Calculated properties

## Cd2P2Se6 in R-3
r2SCAN, averaged at 300 K results
avg. mh*: 1.23 mₑ

## GaGeP in P3m1, No. 156
r²SCAN results
me*: 0.19 mₑ